According to r²SCAN+rVV10, a shorted capacitor of polar (Pca21) Hf0.5Zr0.5O2 (111) between Ir(111) electrodes (6 cation planes thick, ordered alloy, fcc Ir strained to fit the film, abrupt single-domain model, polarization counted from cubic fluorite, with 1 O added for each outermost cation at its top interface, polarized away from the top interface) (remark: not checked against measurements) has a Δ(E_CBM − E_F) at the top interface relative to the stoichiometric termination of 1.16 eV.